{"formula": "orthorhombic ordered ZrS0.5Se1.5", "sg": "Pmn21", "xc": "r2SCAN+D3(BJ)", "hole conductivity effective mass (directional harmonic mean) [m₀]": 0.313}
{"formula": "rhombohedral Rb3K2AgSb2", "sg": "R-3m", "xc": "AM05", "remark": "doubtful", "hole conductivity effective mass (directional harmonic mean) [m₀]": 0.960}
{"formula": "Cu4C4N4Se3S", "sg": "R3m", "xc": "HSE06", "hole conductivity effective mass (directional harmonic mean) [m₀]": 0.568, "energy of mixing ΔE_mix (reference states: CuCNS and CuCNSe, both in space group R3m) [meV/atom]": 1.245}
{"formula": "rhombohedral NaYTl2Cl6", "sg": "R-3", "xc": "SOGGA", "hole conductivity effective mass (directional harmonic mean) [m₀]": 3.504}
{"formula": "rhombohedral AlPSe3", "sg": "R3", "case": "isolated sheet, 2 layers", "xc": "LDA", "hole conductivity effective mass (directional harmonic mean) [m₀]": 0.349}
{"formula": "hexagonal Na3Ba3As2Bi", "sg": "P-62m", "xc": "r²SCAN", "hole conductivity effective mass (directional harmonic mean) [m₀]": 0.312}
{"formula": "monoclinic Hf4PdPtNi2Si4", "sg": "Pm", "xc": "HSE06", "hole conductivity effective mass (directional harmonic mean) [m₀]": 0.542, "G_Hill [GPa]": 81.63, "E_VRH [GPa]": 210.0, "energy of mixing ΔE_mix (reference states: Hf2PtNiSi2 and Hf2PdNiSi2, both in space group R3m) [meV/atom]": 0.354, "Poisson's ratio (Voigt–Reuss–Hill average)": 0.287, "longitudinal acoustic velocity (polycrystalline average) [km s⁻¹]": 5.220}
{"formula": "monoclinic Ca3Y3AsP2S3", "sg": "Cm", "xc": "TASK", "hole conductivity effective mass (directional harmonic mean) [m₀]": 0.517}
{"formula": "trigonal HfPt2O6", "sg": "P-31m", "xc": "r²SCAN", "remark": "doubtful", "hole conductivity effective mass (directional harmonic mean) [m₀]": 2.168}
{"formula": "La4H8BrCl3", "sg": "Pm", "xc": "rev-vdW-DF2", "hole conductivity effective mass (directional harmonic mean) [m₀]": 0.549, "energy of mixing ΔE_mix (reference states: LaH2Br and LaH2Cl, both in space group R-3m) [meV/atom]": 0.669}
{"formula": "Ba2CP2Br2", "sg": "C2/m", "xc": "GLLB-SC", "remark": "doubtful", "hole conductivity effective mass (directional harmonic mean) [m₀]": 1.003}
{"formula": "cubic B4AsP3", "sg": "P-43m", "xc": "r²SCAN", "hole conductivity effective mass (directional harmonic mean) [m₀]": 0.260, "G_Hill [GPa]": 164.4, "E_VRH [GPa]": 369.1, "frequency of the highest optical mode at Γ in the computed cell [1/cm]": 796.8, "energy of mixing ΔE_mix (reference states: BP and BAs, both in space group F-43m) [meV/atom]": 12.41, "Poisson's ratio (Voigt–Reuss–Hill average)": 0.123}
{"formula": "trigonal RbScHgBr6", "sg": "P312", "xc": "PBEsol", "remark": "doubtful", "hole conductivity effective mass (directional harmonic mean) [m₀]": 2.900}
{"formula": "rhombohedral SrS2O6", "sg": "R3", "xc": "PBEsol+D3(BJ)", "remark": "doubtful", "hole conductivity effective mass (directional harmonic mean) [m₀]": 2.304}
{"formula": "monoclinic In3GaScAlP6", "sg": "C2", "xc": "rSCAN", "hole conductivity effective mass (directional harmonic mean) [m₀]": 0.447}
{"formula": "monoclinic In3Ga3S2Te4", "sg": "Cm", "case": "isolated sheet, 1 layer", "xc": "rVV10", "hole conductivity effective mass (directional harmonic mean) [m₀]": 0.332}